Simulation summary

ReMo2S3Se2Te (Cm) / r2SCAN+D3(BJ) / ΔE_f: -0.62 eV atom⁻¹
trigonal Ga3AlN3Sb (P3m1) / HSE06 / average volume per atom: 15.0 A^3/atom
InScTi2Ag2 (I4mm) / r²SCAN / ΔE_f: -0.12 eV atom⁻¹
tetragonal BiTaS4 (I4_1/a) / r2SCAN+D3(BJ)-ATM / orientationally averaged effective hole mass (harmonic average): 0.773 m0
cubic TaNbMoNi (F-43m) / MACE-MPA-0 (machine-learned potential) / G_Hill: 57.43 GPa / Young's modulus (Voigt–Reuss–Hill average): 158.3 GPa / C11: 271.9 GPa / C12: 189.7 GPa / C44: 71.87 GPa / Poisson's ratio (Voigt–Reuss–Hill average): 0.379
tetragonal K2RuO2Cl4 (I4/mmm) / PBEsol (remark: doubtful) / orientationally averaged effective hole mass (harmonic average): 2.568 m0
hexagonal InFeO3, 12 GPa / HSE06 (remark: not the ground state; without LO-TO splitting) / highest Γ-point phonon frequency: 723 1/cm
monoclinic CoAsO4 (C2/m) / r2SCAN+D3(BJ) / average volume per atom: 10.3 A^3/atom